Calculated properties

With PBE0-D3(BJ)/SMD//B3LYP-D4, we obtain for silicon–silicon bond cleavage of SiH3–SiH3 by F⁻ in water, modelling silicon (microsolvated by 2 extra waters, 1 mol/L etchant, associative route) (remark: this method missed its lab check; rough, as its top isn't a saddle) a Gibbs free energy barrier at 25 °C (largest rise from the reactants or any preceding minimum) of 83.6 kJ mol⁻¹ and a log10 of the pseudo-first-order Eyring rate constant per bond in s⁻¹ at 25 °C and 1 mol/L etchant of -1.9.

Calculations on SiH(SiH3)(OH)-SiH3 + HF2⁻ + NH4⁺ (aqueous Si–Si cleavage, Si cluster model) (3 more waters included explicitly, 1 mol dm⁻³ etchant with its components already associated, proceeds associatively) with ωB97M-V/SMD//B3LYP-D4 (remark: this method missed its lab check) yield a Gibbs free energy barrier at 25 °C (largest rise from the reactants or any preceding minimum) of 76.1 kJ mol⁻¹ and a base-10 logarithm of the per-bond Eyring rate in s⁻¹ at 25 °C and a pre-associated etchant concentration of 1 mol L⁻¹ of -0.5.

Calculations on the wet-etch step in which aqueous HF2⁻ breaks the Si-O bond of the SiO2 cluster model Si(OH)3-OSi(OSiH3)3 (with 3 extra explicit water molecules and 1 M etchant, via an associative route other than the lowest route identified) with ωB97M-V/SMD//B3LYP-D4 (remark: this method missed its lab check) yield a Gibbs free energy barrier at 25 °C (largest rise from the reactants or any preceding minimum) of 53.7 kJ mol⁻¹.

Calculations on aqueous-phase H2PO4⁻-induced Zn–O cleavage of Zn(OH)(H2O)2–OZn(OH)(H2O)2 (a cluster representing an oxide of In, Ga, Zn or Sn, such as IGZO or ITO) (+3 explicit H₂O, c(etchant) = 1 mol/L, metal first coordinates the entering group, alternative to the most favorable path found) with PBE0-D3(BJ)/SMD//B3LYP-D4 (remark: this method missed its lab check; the metal has fewer neighbors than in many solids, so may react far more easily than its film; the metal may hold too few waters; ωB97M-V's barriers on metals are below measured ones; forms with a further bridge, which can be much lower, were left out) yield a Gibbs free energy barrier at 25 °C (largest rise from the reactants or any preceding minimum) of 20.2 kJ mol⁻¹.

Calculations on the aqueous cleavage of the Ti-O bond of Ti(OH)3-OTi(OH)3 (a cluster model of TiO2) by NH3 (3 further explicit waters, etchant at 1 mol/L, a path on which the metal first binds the new group) with ωB97M-V/C-PCM//B3LYP-D4 (remark: this method missed its lab check; B3LYP-D4 and ωB97M-V disagree, so the saddle may be misplaced; the metal has fewer neighbors than in many solids, so may react far more easily than its film; the metal may hold too few waters; ωB97M-V's barriers on metals are below measured ones; forms with a further bridge, which can be much lower, were left out) yield a Gibbs free energy barrier at 25 °C (largest rise from the reactants or any preceding minimum) of 41.1 kJ mol⁻¹ and a log10 of the pseudo-first-order Eyring rate constant per bond in s⁻¹ at 25 °C and 1 mol/L etchant of 5.6.

Calculations on the aqueous oxidation of the Si-As bond of Si(OH)3-AsH2 (a cluster model of arsenic-doped silicon) by peracetic acid (3 further explicit waters, etchant at 1 mol/L, a second alternative to the lowest path found, multistep oxidation) with ωB97M-V/C-PCM//B3LYP-D4 (remark: this method missed its lab check) yield a Gibbs free energy barrier at 25 °C (largest rise from the reactants or any preceding minimum) of 103.2 kJ mol⁻¹.

With PBE0-D3(BJ)/SMD//B3LYP-D4, we obtain for the acidic hydrolysis of Si(OH)3-F with H3O⁺ in aqueous solution (Si–F bond scission) (microsolvated by 4 extra waters, 1 mol/L etchant, associative route) (remark: this method missed its lab check; probably too high, as the hydronium must stay beside the bond) a Gibbs free energy barrier at 25 °C (largest rise from the reactants or any preceding minimum) of 87.3 kJ mol⁻¹ and a log10 of the pseudo-first-order Eyring rate constant per bond in s⁻¹ at 25 °C and 1 mol/L etchant of -2.5.

Calculations on the aqueous cleavage of the Si-C bond of SiF3-CH2SiH3 (a cluster model of SiC or SiCO) by H3PO4 (3 further explicit waters, etchant at 1 mol/L, associative path) with PBE0-D3(BJ)/SMD//B3LYP-D4 (remark: this method missed its lab check) yield a Gibbs free energy barrier at 25 °C (largest rise from the reactants or any preceding minimum) of 148.6 kJ mol⁻¹ and a log10 of the pseudo-first-order Eyring rate constant per bond in s⁻¹ at 25 °C and 1 mol/L etchant of -13.2.

Calculations on aqueous etching of the Si-P bond in a SiH2(OH)-PH2 cluster modelling P-doped silicon by anionic NH2O⁻ (microsolvated by 3 extra waters, 1 mol/L etchant, associative route) with PBE0-D3(BJ)/SMD//B3LYP-D4 (remark: this method missed its lab check) yield a Gibbs free energy barrier at 25 °C (largest rise from the reactants or any preceding minimum) of 35.2 kJ mol⁻¹ and a log10 of the pseudo-first-order Eyring rate constant per bond in s⁻¹ at 25 °C and 1 mol/L etchant of 6.6.

With LC-ωPBE-D3(BJ)/SMD//B3LYP-D4, we obtain for the Si–N bond-breaking step in the wet etching of SiCN (modeled by the Si(CH3)3-NHSiH3 cluster) by aqueous HO2⁻ with retention of the etchant's O–O bond (with 3 extra explicit water molecules and 1 M etchant, via an associative route other than the lowest route identified) (remark: this method missed its lab check; ωB97M-V's Si-N barriers are far below those from measured etch rates) a Gibbs free energy barrier at 25 °C (largest rise from the reactants or any preceding minimum) of 97.4 kJ mol⁻¹.

Calculations on the aqueous cleavage of the Si-Si bond of SiF3-SiH2F (a cluster model of silicon) by F⁻ (3 further explicit waters, etchant at 1 mol/L, an alternative to the lowest path found, associative path) with PBE0-D3(BJ)/SMD//B3LYP-D4 (remark: this method missed its lab check; rough, as a constrained structure stands in for a saddle) yield a Gibbs free energy barrier at 25 °C (largest rise from the reactants or any preceding minimum) of 80.8 kJ mol⁻¹.

With LC-ωPBE-D3(BJ)/SMD//B3LYP-D4, we obtain for hydrolytic Ti–N bond cleavage with H3O⁺ in acidic aqueous solution (oxidised titanium nitride surface modelled as a TiF3-NH2 cluster) (extra explicit H2O: 3, etchant: 1 mol/L, reaction type: hydrolysis) (remark: this method missed its lab check; the metal has fewer neighbors than in many solids, so may react far more easily than its film; the metal may hold too few waters; ωB97M-V's barriers on metals are below measured ones) a Gibbs free energy barrier at 25 °C (largest rise from the reactants or any preceding minimum) of 68.3 kJ mol⁻¹ and a log10 of the pseudo-first-order Eyring rate constant per bond in s⁻¹ at 25 °C and 1 mol/L etchant of 0.8.